Simulation summary

We ran PBEsol, from the optical spectrum on Li₂PdSn₂ (P3̄m1) (wavelength: 633, thickness: 10) and found that its plasma energy of the free electrons is 5.19 eV.